DFT results

PET-MAD-S 1.6+D3(BJ) (machine-learned potential) run on NaBa₂CsCl₆ (R3) finished: shear modulus (VRH average) = 5.42 GPa, Young's modulus (Voigt–Reuss–Hill average) = 14.84 GPa, elastic stiffness constant C11 = 26.35 GPa, elastic stiffness constant C12 = 16.98 GPa, elastic stiffness constant C13 = 15.26 GPa, elastic stiffness constant C33 = 23.93 GPa
SevenNet-l3i5 (machine-learned potential) run on LiAgAsCl6 (C2) finished: shear modulus (VRH average) = 4.40 GPa, Young's modulus (Voigt–Reuss–Hill average) = 10.68 GPa, isotropic Poisson ratio (VRH) = 0.214, speed of sound (longitudinal, polycrystalline) = 2.189 km/s, v_t (polycrystal) = 1.321 km/s, elastic Debye temperature θ_D = 140.8 K